Calculated properties

When a neutral In vacancy defect in zinc-blende indium(III) arsenide [F-43m] (32-atom cell) is calculated with r²SCAN (remark: doubtful: the moment doesn't fit the electron count, so bands are partly filled on this k-mesh), the net spin magnetic moment per cell is 1.888 μ_B and the largest atomic spin magnetic moment is 0.165 μ_B.